| compound | space group | theory | result |
|---|---|---|---|
| CoC2N4H2 | Pnnm | DFT-r2SCAN | cobalt phonon band centre 185 cm⁻¹; carbon phonon band centre 843 cm⁻¹; nitrogen phonon band centre 586 cm⁻¹; hydrogen phonon band centre 1655 cm⁻¹ |
| Cs2SiF6 | Fm-3m | DFT-r2SCAN | cesium phonon band centre 62 cm⁻¹; silicon phonon band centre 558 cm⁻¹; fluorine phonon band centre 334 cm⁻¹ |
| Ba2Cu2P2Te2O13 | C2/c | DFT-r2SCAN | barium phonon band centre 92 cm⁻¹; copper phonon band centre 210 cm⁻¹; phosphorus phonon band centre 625 cm⁻¹; tellurium phonon band centre 178 cm⁻¹; oxygen phonon band centre 461 cm⁻¹ |
| A-site-ordered perovskite CaCu3Ru4O12 | - | DFT-r2SCAN | calcium phonon band centre 162 cm⁻¹; copper phonon band centre 235 cm⁻¹; ruthenium phonon band centre 241 cm⁻¹; oxygen phonon band centre 435 cm⁻¹ |